Computed values

formula; case; method; remark; result
amorphous In-Ga oxide (In:Ga = 1:2); In atom (bonded to 6 O at 2.10 to 2.36 Å), defect-free, quenched sample 7; DFT (r2SCAN); "such values missed their lab check, which had only other elements; a learned potential made the glass"; "quadrupole coupling C_Q of ¹¹⁵In 250 MHz; field-gradient asymmetry η 0.53"
amorphous In-Zn oxide (In:Zn = 5:1); "In atom (bonded to 6 O; 2.97 Å from the defect) at interstitial H (charge +1; as a hydroxyl; nearest metals Zn at 2.4 Å, In at 2.6 Å, In at 2.7 Å, In at 2.8 Å and Zn at 2.8 Å)"; DFT (r2SCAN); "such values missed their lab check, which had only other elements; a learned potential made the glass; the sign means little, as η is near 1"; "quadrupole coupling C_Q of ¹¹⁵In 112 MHz; field-gradient asymmetry η 0.95"
amorphous In-Ga-O with In:Ga = 1:5; In atom (bonded to 6 O at 2.01 to 2.52 Å), no defects, quench #3; DFT (r2SCAN); "such values missed their lab check, which had only other elements; a learned potential made the glass"; "quadrupole coupling C_Q of ¹¹⁵In -377 MHz; field-gradient asymmetry η 0.42"
amorphous In-Ga-Zn-O (In:Ga:Zn = 2:1:3); In atom (bonded to 6 O at 2.08 to 2.27 Å), no defects, quench #5; HSE06 on r2SCAN geometries; "such values missed their lab check, which had only other elements; a learned potential made the glass"; quadrupole coupling C_Q of ¹¹⁵In 210 MHz